## W₂MoCrN₄ in P-6m2, V_W× defect, 32-atom cell
MGGAC results
density of states within about 0.4 eV of the Fermi level: 0.530 states/eV per atom

## La₈SnSb₃Te₄ in R-3m, V_La× defect (next to 3 Sb and 3 Te), 32-atom cell, from the pure elements
MS1 results
remark: doubtful: it includes the strain energy of another functional's geometry
defect formation energy: 3.0 eV

## Hf3S3Se2Te in R3, sheet, 1 layer
r2SCAN+rVV10 results
ionization potential: 5.7 eV

## NbCo5 in F-43m, Zr substituting for Nb, 1 in 4
HSE06 results
remark: doubtful: the cells may be in different spin or electronic states, so their differences needn't come from the stated change
density of states within about 0.4 eV of the Fermi level: 0.337 states/eV per atom
spin polarisation near the Fermi level: -5.11 %
net spin moment of the cell: 32.78 μB
largest spin moment on one atom: 2.038 μB

## SnAsSe₃ in P6₃mc, 2D slab, 1 layer
r2SCAN+D3(BJ) results
cleavage energy: 0.3 J/m²

## BaCd₂N₂ in P-3m1
PBEsol results
volume: 17 Å³ per atom

## Sc₄Ga₂CN in P-3m1, N_Sc× defect (next to 3 C), 32-atom cell, from the pure elements
SevenNet-l3i5 (machine-learned potential) results
defect formation energy: 4.9 eV

## WPd₄ in I4/m
PET-OMat-S (machine-learned potential) results
lowest optical phonon at the zone centre (negative if imaginary): 116.4 cm⁻¹